DFT results

We ran RPBE-D3//r2SCAN+rVV10 on HI on am-Al2O3 with a surface OH concentration of 7.2×10¹⁴ cm⁻² (undissociated, 0.90 molecules/nm²) (remark: not checked against measurements; one small patch, and a learned potential made the glass; the surface is metastable, as it has a lower form; at best metastable, as a reacted form is lower in r2SCAN+rVV10) and found that its adsorption energy (negative if bound) is -0.46 eV.
When NH3/α-cristobalite SiO2(101) with 4.9 Si–H nm⁻² (undissociated, 0.61 molecules/nm²) is calculated with rev-vdW-DF2//r2SCAN+rVV10 (remark: not checked against measurements), the adsorption energy (negative if bound) is -0.19 eV.